Calculated properties

We ran TASK on O-vacancy defect near the interface of an amorphous La$_{2}$O$_{3}$ film on amorphous SiO$_{2}$ (3.1 Å into the a-La$_{2}$O$_{3}$ from interface 1) (remark: one site in one model; the same calculation in HSE06 missed its lab check) and found that its transition level above valence band of amorphous La2O3 (+1/0) is 3.80 eV.
We ran TASK on O-vacancy defect near the interface of an amorphous La$_{2}$O$_{3}$ film on amorphous HfO$_{2}$ (0.5 Å deep in the a-HfO$_{2}$ layer measured from interface 1, bonded to 2 Hf and 2 La) (remark: one site in one model; the same calculation in HSE06 missed its lab check) and found that its transition level above valence band of amorphous La2O3 (+1/0) is 3.21 eV and its transition level above valence band of amorphous La2O3 (0/-1) is 3.58 eV.